Q: What does HSE06 (relaxed in HSE06) give for interstitial H in amorphous InGaZnO4 of low density (4.75 g/cm³) (168-atom sample no. 2) (remark: a learned potential made the glass; the activation energy is too high, to judge by measurements)?
A: The long-range diffusion barrier relative to the most stable site, q = +1 is 1.76 eV.